Computed values

zinc-blende GaAs [F-43m], B on Ga's site next to Te on As's site, charge +1, atom: As with 1 B at 2.15 Å and 3 Ga at 2.49 to 2.50 Å, 2.1 Å from the defect / r²SCAN ΔSCF (remark: such values missed their lab check; one k-point can split like atoms by about 0.3 eV) / ΔBE(As 3d) vs. defect-free bulk: 0.49 eV / initial-state component of the arsenic 3d XPS chemical shift, referenced to the defect-free host: 0.49 eV / final-state term of the As 3d CLS (referenced to the defect-free bulk): 0.00 eV